Computed values

| Compound | Case | Functional | Remark | Nearest-neighbour Al–O distance, charge state +1 [Å] | Al dopant offset from the lattice site at q = +1 [Å] | Nearest-neighbour Al–O distance, charge state 0 [Å] | Al dopant offset from the lattice site at q = 0 [Å] | Nearest-neighbour Al–O distance, charge state -2 [Å] | Al dopant offset from the lattice site at q = -2 [Å] |
|---|---|---|---|---|---|---|---|---|---|
| orthorhombic MoO₃ | Al_Mo | DD-RSH-CAM | this charge state isn't settled | 1.73 | 0.86 | 1.81 | 0.59 | 1.76 | 0.18 |